When cubic Ni$_{7}$Ta in Fm$\bar{3}$m is calculated with MACE-MPA-0 (machine-learned potential), the V/N is 12 A^3/atom.
We ran SevenNet-0 (machine-learned potential) on trigonal AsCaO$_{6}$P in P312 and found that its V/N is 11 A^3/atom.